Computed values

Within GGA-PBEsol, rocksalt NaBr is found to have a B_0 of 22 GPa. When it is measured, the bulk modulus is 20 GPa (NaCl type).
Within PET-OMAD-S (machine-learned potential), Ba2Mg4SbAs3 in Cm, monoclinic is found to have an E_f of -0.9 eV/atom.
KSe3Br in R3m, rhombohedral was studied in GGA-PBEsol (remark: doubtful), where its directionally averaged hole effective mass (harmonic mean) equals 1.917 m_e.
Within PET-MAD-S 1.6 (machine-learned potential), Al2PSb in P3m1 (at 0.5 GPa) is found to have a κ_l,avg (300 K) of 31.41 W m-1 K-1, a lattice contribution to the thermal conductivity normal to the c axis at 300 K of 34.73 W m-1 K-1, a lattice thermal conductivity in the c direction at 300 K of 24.77 W m-1 K-1 and an isotropic average of the lattice thermal conductivity tensor at 300 K in the absence of isotopic disorder of 31.97 W m-1 K-1.